First-principles data

* reaction H2* → 2 H* on Ru(0001) precovered with 1.3 dmpd per nm², 1.59 nm² cell, dmpd: 2,4-dimethylpentadienyl: rev-vdW-DF2 hydrogen–hydrogen distance in the transition structure (bond being broken) 1.10 Å, ν_imag of the transition state (magnitude, slab frozen) 617 cm^-1, q_ads(TS), net Bader charge -0.14 e, zero-point energy correction to the forward activation energy -0.05 eV
* surface dissociation step H₂(ad) → 2 H(ad) on cobalt(0001): rev-vdW-DF2 (remark: a stray imaginary mode, so a lower structure may lie near; it probably has a faster way to split; DFT didn't follow the whole path) hydrogen–hydrogen distance in the transition structure (bond being broken) 0.76 Å, ν_imag of the transition state (magnitude, slab frozen) 211 cm^-1, q_ads(TS), net Bader charge -0.01 e, zero-point energy correction to the forward activation energy -0.06 eV
* the reaction H2* → 2 H* on Al-terminated RuAl(100): rev-vdW-DF2 hydrogen–hydrogen distance in the transition structure (bond being broken) 1.11 Å, ν_imag of the transition state (magnitude, slab frozen) 1249 cm^-1, q_ads(TS), net Bader charge -0.63 e, zero-point energy correction to the forward activation energy -0.01 eV
* the reaction H2* → 2 H* on Al/Ni-terminated NiAl(110) precovered with 8.5 Cl per nm², 0.94 nm² cell: rev-vdW-DF2 hydrogen–hydrogen distance in the transition structure (bond being broken) 1.29 Å, ν_imag of the transition state (magnitude, slab frozen) 788 cm^-1, q_ads(TS), net Bader charge -0.31 e, zero-point energy correction to the forward activation energy 0.03 eV
* surface reaction H₂(ads) + F(ads) → HF(ads) + H(ads) on Mo(110) bearing 10.7 preadsorbed F per nm², lateral cell area: 1.12 nm²: rev-vdW-DF2 (remark: the layer has a lower arrangement that the search missed) hydrogen–hydrogen distance in the transition structure (bond being broken) 1.14 Å, transition-state H–F distance for the bond being formed 1.10 Å, ν_imag of the transition state (magnitude, slab frozen) 311 cm^-1, q_ads(TS), net Bader charge -0.53 e, zero-point energy correction to the forward activation energy -0.06 eV
* reaction H2* + Br* → HBr* + H* on Si-terminated C54-TiSi2(111): rev-vdW-DF2 (remark: DFT didn't follow the whole path) hydrogen–hydrogen distance in the transition structure (bond being broken) 1.09 Å, transition-state H–Br distance for the bond being formed 1.65 Å, ν_imag of the transition state (magnitude, slab frozen) 476 cm^-1, q_ads(TS), net Bader charge -0.53 e, zero-point energy correction to the forward activation energy -0.03 eV
* reaction H2* → 2 H* on Al-terminated θ-CuAl2(001) precovered with 8.2 CH3 per nm², lateral cell area: 1.46 nm²: rev-vdW-DF2 (remark: the surface itself rearranges) hydrogen–hydrogen distance in the transition structure (bond being broken) 1.00 Å, ν_imag of the transition state (magnitude, slab frozen) 393 cm^-1, q_ads(TS), net Bader charge -0.67 e, zero-point energy correction to the forward activation energy -0.05 eV
* reaction H2* → 2 H* on Si-terminated CoSi2(111) precovered with 13.5 Si per nm², lateral cell area: 1.12 nm²: rev-vdW-DF2 (remark: the saddle has no imaginary mode on a rigid slab) hydrogen–hydrogen distance in the transition structure (bond being broken) 0.89 Å, q_ads(TS), net Bader charge -0.21 e, zero-point energy correction to the forward activation energy -0.01 eV
* elementary step H₂* → 2 H* on CoAl(110) with mixed Al/Co termination: rev-vdW-DF2 (remark: it probably has a faster way to split; the saddle is mainly another motion than the bond's breaking) hydrogen–hydrogen distance in the transition structure (bond being broken) 0.76 Å, ν_imag of the transition state (magnitude, slab frozen) 291 cm^-1, q_ads(TS), net Bader charge -0.02 e, zero-point energy correction to the forward activation energy 0.01 eV
* reaction H2* + Cl* → HCl* + H* on Al-terminated γ-TiAl(110): rev-vdW-DF2 (remark: a lower path, on which other bonds change too, may exist) hydrogen–hydrogen distance in the transition structure (bond being broken) 1.55 Å, transition-state H–Cl distance for the bond being formed 1.34 Å, ν_imag of the transition state (magnitude, slab frozen) 414 cm^-1, q_ads(TS), net Bader charge -0.82 e, zero-point energy correction to the forward activation energy -0.01 eV